When monoclinic ZrO2 (P21/c) alloyed with In and Ta at 6.25% and 6.25% of the metal sites, respectively (stress-free, one quasi-random Zr28In2Ta2O64 cell) is calculated with r²SCAN (remark: not checked against measurements), the mean optical permittivity is 4.87. We ran r²SCAN on an Au_In center in bixbyite indium oxide (S6-symmetric In site, charge +2) and found that its distance from Au to O (the 6 nearest O) is 2.03 Å and its stretching force constant between Au and O (the 6 nearest O) is 11.4 eV/Å².